DFT results

| formula | space group | system | method | electron affinity χ [eV] |
|---|---|---|---|---|
| tetragonal Cs2SnCl2At2 | I4/mmm | (100) facet, 13.9 Å film | r2SCAN+D3(BJ)-ATM | 2.78 |